rVV10 gives the cadmium tin oxide CdSnO₂ [P-6m2] a density of states within about 0.2 eV of the Fermi level of 0.262 states/eV per atom. DFT (PBEsol) gives rutile CuF₂ [P4₂/mnm] a density of 5.032 g/cm³, a mean distance to the nearest neighbour of 1.945 Å, a lattice constant a of 4.640 Å, a lattice constant c of 3.113 Å and a mean distance from the Cu site to its 6 nearest neighbours of 2.016 Å. Measurements on CuF2 (P21/c) find a density of 4.85 g/cm³.